Calculated properties

Task: estimate the r2SCAN on r2SCAN+rVV10 geometries result for an unsupported (011) nanosheet comprising 12 cationic layers of orthorhombic Pca21-Hf0.5Zr0.5O2 (polarization along the c axis, alternating Hf/Zr layers, per 37 Å² surface cell: 3 adsorbed H2O per side, 1 H⁺ moved from the positive to the negative side) (remark: not checked against measurements; rough, as the bare film leaves this phase).
Answer: energy change from the bare film (per cell, taking up H2O, negative if favorable) -7.761 eV